## Ni$_5$Al$_3$ [Cmmm, No. 65]
PBEsol+DMFT results
largest lasting moment of a d shell in the paramagnet: 0.064 μB
largest instantaneous moment of a d shell: 0.989 μB